* aqueous cleavage of the Sn-O bond of Sn(CH3)(OH)2-OSn(OH)2CH3 (a cluster model of a tin-oxo resist) by water (helped by NH3), microsolvated by 3 additional H2O, c(etchant) = 1 mol/L, bond hydrolysis: ωB97M-V/C-PCM//B3LYP-D4 (remark: this method missed its lab check; rough, as its top isn't a saddle; the metal has fewer neighbors than in many solids, so may react far more easily than its film; the metal may hold too few waters; ωB97M-V's barriers on metals are below measured ones; forms with a further bridge, which can be much lower, were left out) Gibbs free energy barrier at 25 °C (largest rise from the reactants or any preceding minimum) 28.6 kJ/mol, log10(k_Eyring/s⁻¹) per bond at 25 °C with 1 mol/L etchant 7.8
* a free-standing (0001) film of 10 cation layers cut from wurtzite (P63mc) GaN, 2×2 cell, with 3 × (OH⁻ added on the positive face and H⁺ added on the negative face) per 35 Å² cell: one-shot HSE06 on r²SCAN+rVV10 orbitals and geometries (remark: not checked against measurements) surface formation energy (mean of both faces, relative to the crystal and free H2O at 0 K) 0.24 J/m2, E − E(bulk P63mc wurtzite + free H2O) at 0 K 25.9 meV per cation
* amorphous form of InGaZnO4, H atom (neighbours Zn at 1.64 Å (which has 4 O), Zn at 1.77 Å (3 O); nearest O at 2.57 and 2.67 Å) at an O vacancy holding one H (charge -1; as H on metal; the missing O was bonded to 1 In, 1 Ga and 2 Zn; nearest metals Zn at 1.9 Å, Zn at 2.1 Å, In at 2.7 Å, Ga at 2.7 Å and Zn at 3.1 Å): LAK on r²SCAN geometries (remark: such values missed their lab check, which had only other elements; a learned potential made the glass; metals trap two of the electrons, and in HSE06 such forms are almost never as stable as charge +1) C_Q (e²qQ/h) of ²H 0.062 MHz, asymmetry parameter η of the electric field gradient tensor 0.19
* AlSb (F-43m), substitutional magnesium on the aluminum site, q = -1: r2SCAN meta-GGA off-center displacement of Mg 0.00 Å
* Al3Nb (I4/mmm), vacancies created by randomly removing Al atoms, D0_22 phase, defects on 8% of Al sites, or 6.2 per 100 total sites, no lattice vibrations, isotropic average: r²SCAN + Kubo-Greenwood on PBEsol geometries (remark: not checked against measurements; unreliable and perhaps mostly an artifact, as the method gives even the perfect crystal a sizable resistivity; the host has few or slow carriers, so it may be off severalfold) ρ0 161 μΩ-cm, ratio of residual resistivity ρ0 to defect content 26 μΩ cm per % of sites
* TiAlN2 (I4_1/amd), interstitial oxygen diffusion, direction of highest diffusivity, parallel to the (001) plane, at equilibrium O replaces one N and pushes it off its site: r²SCAN+rVV10 + harmonic transition-state theory on rescaled r²SCAN geometries and vibrations (remark: not checked against measurements; most of the impurity would be trapped at vacancies, so a measured diffusivity would be lower) common logarithm of the diffusion constant in m² s⁻¹ at 100 °C -39.1, common logarithm of the diffusion constant in m² s⁻¹ at 400 °C -24.8, common logarithm of the diffusion constant in m² s⁻¹ at 800 °C -18.2, diffusion Ea (local Arrhenius slope, 400 °C) 2.38 eV, log₁₀[D₀/(m² s⁻¹)] at 400 °C -7.1
* uncharged aqueous species [NbF4(OH)(H2O)], six-coordinate octahedral, total spin 0: B3LYP-D4/C-PCM with 12 explicit outer waters (remark: a species often fell apart among outer waters) d_avg(Nb–F) 1.933 Å, mean bond length ⟨Nb–OH⟩ 1.809 Å, mean Nb–O(aqua) distance 2.199 Å, number of solute–outer water hydrogen bonds with the solute as donor 3, count of accepted hydrogen bonds from outer-sphere water 3
* free pair of neutral vanadium and rhenium atoms, lowest-energy electronic state found: scalar-relativistic r²SCAN highest occupied one-electron energy level at an internuclear separation of 0.7 Å -3.17 eV, highest occupied one-electron energy level at an internuclear separation of 0.8 Å -3.67 eV, highest occupied one-electron energy level at an internuclear separation of 0.9 Å -3.75 eV, highest occupied one-electron energy level at an internuclear separation of 1 Å -3.71 eV, highest occupied one-electron energy level at an internuclear separation of 1.1 Å -3.68 eV, highest occupied one-electron energy level at an internuclear separation of 1.2 Å -3.71 eV